Calculated properties

r2SCAN predicts that ZnZr₄N₃ (zinc zirconium nitride) (P6₃/mmc, #194) has an average Bader volume of Zn of 23.1 Å3, an average Bader volume of Zr of 13.0 Å3 and an average Bader volume of N of 12.6 Å3.
r2SCAN gives intermetallic Sr₂MgAu₃In₄ (P4̄m2, #115) a wavelength at the reflectance minimum of 740 nm and a R at the reflectance dip of 58 %.
r²SCAN+U+rVV10 predicts that C₄H₁₆Mn₂N₂O₁₄P₂ (P2₁/c, #14) has a magnitude of the Mn quadrupole coupling constant of 12.0 MHz, a highest-frequency Mn NQR line of 3.43 MHz, an EFG Vzz (P) of 3.66 ×10²¹ V/m² and a (Vxx − Vyy)/Vzz at the P site of 0.15.
r²SCAN+U predicts that Sr₂LuWO₆ (strontium lutetium tungsten oxide) (C2/m, #12) has an antiferromagnetic ordering temperature of 26 K, a mean-field transition temperature TMF of 60 K, a Curie–Weiss temperature of -62 K, an energy span of the magnon dispersion of 32 meV, a largest spin-wave velocity of 22 km s⁻¹ and a magnon velocity (minimum) of 1.2 km s⁻¹.
r2SCAN gives Sr2VO4Cl (Pbcm) a density-of-states mass of conduction electrons of 5.9 mₑ, an effective DOS Nc (T = 300 K) of 3.6e+20 per cm³, a gap to the next-higher conduction band of 0.00 eV, a hole effective mass of 3.4 mₑ, a hole DOS effective mass of 4.4 mₑ and an effective DOS Nv (T = 300 K) of 2.3e+20 per cm³.
r²SCAN+rVV10 predicts that PdC₆N₂H₁₈Cl₂ (C2/m, #12) has an EFG Vzz (N) of -3.82 ×10²¹ V/m², a (Vxx − Vyy)/Vzz at the N site of 0.65, a magnitude of the N quadrupole coupling constant of 1.89 MHz, a highest-frequency N NQR line of 1.72 MHz, an EFG Vzz (Cl) of 15.4 ×10²¹ V/m² and a (Vxx − Vyy)/Vzz at the Cl site of 0.22.
r2SCAN predicts that LiBa2OsO6 (Fm-3m) has an avg. spin mag. moment per Os (own + induced) of 0.97 μB.
r2SCAN gives intermetallic FeAuAl₂ (P4/mmm, #123) an ωp of 3.94 eV, a vF,rms of 4.69 ×10⁵ m/s, a resistivity–mean free path product (ρλ) of 16.3 ×10⁻¹⁶ Ω m², a smallest intraband plasma frequency of 3.84 eV, a largest intraband plasma frequency of 3.99 eV and a figure of merit ρλ along the optimal transport axis of 15.4 ×10⁻¹⁶ Ω m².
r²SCAN+rVV10 predicts that GaSb4Te7 (P-3m1) has a maximum ρλ over the transport axes of 151 ×10⁻¹⁶ Ω m².
r2SCAN gives NaFeTiTe₃ (sodium iron titanium telluride) (P1̄, #2) a mh at 2° to [100] of 0.46 mₑ, an effective mass of holes in a direction inclined at 18° to [011̄] of 4.0 mₑ and an effective mass of holes in a direction inclined at 21° to [11̄1̄] of 13 mₑ.
r2SCAN predicts that intermetallic LaIrPtGa₅ (Imm2, #44) has an absorption cross section per unit volume of a small sphere in water from 400 to 700 nm of 16 μm²/μm³ and an absorption cross section per unit volume of a small sphere in water from 700 to 1350 nm of 5.2 μm²/μm³.
r2SCAN gives intermetallic Fe₃Ir (Pmmn, #59) a largest spin magnetic moment in an atom-centered sphere of 2.88 μB.
r2SCAN gives intermetallic ZrAgSn₂ (P4/nmm, #129) a cell volume per atom of 21.6 Å3/atom.
r2SCAN predicts that gadolinium orthosilicate (C2/c, #15) has a logarithmic volume derivative of the magnetic moment of 0.01 and a bulk modulus B of 85.0 GPa.
r2SCAN gives AgCrZrS4 (Cm) an EFG Vzz (Ag) of -4.12 ×10²¹ V/m², a (Vxx − Vyy)/Vzz at the Ag site of 0.16, an EFG Vzz (Cr) of 1.21 ×10²¹ V/m², a (Vxx − Vyy)/Vzz at the Cr site of 0.51, a magnitude of the Cr quadrupole coupling constant of 4.38 MHz and a highest-frequency Cr NQR line of 2.28 MHz.
r²SCAN+rVV10 predicts that Ba12RhAu5 (C2/m) has a maximum ρλ over the transport axes of 63.6 ×10⁻¹⁶ Ω m².